triclinic HgLiNa2F6 (P1) by r²SCAN shifted to the HSE06 gap → calculated absorption threshold measured from the band-gap energy 0.13 eV, direct absorption onset at α = 10 μm⁻¹ 1.71 eV, α_dir(589 nm) 0.00 per μm, theoretical maximum power conversion efficiency of a 0.5 μm thick solar cell from direct absorption 17.1 %
orthorhombic ZnCaK2As2 (Ibam) by r²SCAN+rVV10 shifted to the HSE06 gap → calculated absorption threshold measured from the band-gap energy 0.34 eV, direct absorption onset at α = 10 μm⁻¹ 2.49 eV, α_dir(589 nm) 3.4 per μm, theoretical maximum power conversion efficiency of a 0.5 μm thick solar cell from direct absorption 19.0 %
CsMn5S8 (P1) by r²SCAN shifted to the HSE06 gap → calculated absorption threshold measured from the band-gap energy 0.21 eV, direct absorption onset at α = 10 μm⁻¹ 1.50 eV, α_dir(589 nm) 24 per μm, theoretical maximum power conversion efficiency of a 0.5 μm thick solar cell from direct absorption 26.6 %
Sr6As3N (P21/c) by r²SCAN+rVV10 shifted to the HSE06 gap → calculated absorption threshold measured from the band-gap energy 0.14 eV, direct absorption onset at α = 10 μm⁻¹ 2.29 eV, α_dir(589 nm) 4.6 per μm, theoretical maximum power conversion efficiency of a 0.5 μm thick solar cell from direct absorption 28.7 %
trigonal Tl6O2Se (P31m) by r²SCAN+rVV10 shifted to the HSE06 gap → calculated absorption threshold measured from the band-gap energy 0.59 eV, direct absorption onset at α = 10 μm⁻¹ 1.74 eV, α_dir(589 nm) 28 per μm, theoretical maximum power conversion efficiency of a 0.5 μm thick solar cell from direct absorption 16.3 %
monoclinic InCuSrS3 (P2_1/m) by r²SCAN shifted to the HSE06 gap → calculated absorption threshold measured from the band-gap energy 0.43 eV, direct absorption onset at α = 10 μm⁻¹ 2.92 eV, α_dir(589 nm) 1.1 per μm, theoretical maximum power conversion efficiency of a 0.5 μm thick solar cell from direct absorption 19.0 %
monoclinic Y4N2S3 (C2/m) by r²SCAN shifted to the HSE06 gap → calculated absorption threshold measured from the band-gap energy 0.93 eV, direct absorption onset at α = 10 μm⁻¹ 3.61 eV, α_dir(589 nm) 0.00 per μm, theoretical maximum power conversion efficiency of a 0.5 μm thick solar cell from direct absorption 4.1 %
monoclinic Ru3CdBa4O12 (C2/m) by r²SCAN shifted to the HSE06 gap → calculated absorption threshold measured from the band-gap energy 0.06 eV, direct absorption onset at α = 10 μm⁻¹ 2.32 eV, theoretical maximum power conversion efficiency of a 0.5 μm thick solar cell from direct absorption 24.5 %